Calculated properties

compound & space group & case & method & remark & result \\
\hline
trigonal TaNbC & P3m1 & +3% biaxial strain parallel to (11$\bar{2}$0) & DFT (PBE) & - & V/N 14.7 A^3/atom \\
Rb2MgF4 & I4/mmm & on the lattice of K2MgF4 & DFT (PBEsol) & - & avg. NN distance r$_{NN}$ 2.156 Å; average distance from the Rb site to its 9 nearest neighbors 2.778 Å \\
orthorhombic MgPb$_2$Se$_2$Te & Imm2 & +1.5% (010) biaxial strain, out-of-plane dimension fixed & GLLB-SC & - & calculated lowest direct band-gap energy E$_{dir}$ 1.557 eV \\
orthorhombic Si$_3$Ge$_5$ & Pmm2 & +1.5% biaxial strain parallel to (100) & PET-OMat-S (machine-learned potential) & without LO-TO splitting & top zone-centre optical mode 429 cm⁻¹ \\
monoclinic TiPtPd$_2$Si$_4$ & Pm & shear strain of +6.75% between the [010] and [001] directions & r2SCAN meta-GGA & doubtful: it relaxed to a cell whose proportions differ from the given one's by over 8% & DOS near E$_F$ (about ±0.2 eV) 0.469 states/eV per atom; ΔE vs. the undeformed cell 13.81 meV/atom; shear stress 4.270 GPa \\
WMoS2Te2 & - & sheet, +1.2% biaxial strain in its plane & rev-vdW-DF2 & - & conduction-band effective mass 0.44 m_e \\
tetragonal B$_2$NAs & P$\bar{4}$m2 & +0.5% biaxial strain parallel to (110) & DFT (PBEsol) & - & ΔE vs. the undeformed cell 0.598 meV/atom; half-trace of the in-plane stress tensor (compression negative) 2.196 GPa \\
L10 FePd & - & external pressure of 10 GPa & DFT (PBEsol) & - & V/N 12.6 A^3/atom \\
InAlN2 & P3m1 & -1% uniaxial strain along [0001] & DFT (PBEsol) & doubtful & static dielectric constant ε$_0$ 10.8 \\
Cs4HFBr2 & Cmmm & - & DFT (PBE) & - & V/N 38.2 A^3/atom \\
tetragonal TiCo$_2$Ga & P4/mmm & - & MACE-MPA-0 (machine-learned potential) & - & bulk elastic modulus 173 GPa \\
tetragonal Pb$_5$STe$_4$ & I4/mmm & - & DFT (PBE) & - & V/N 33.9 A^3/atom \\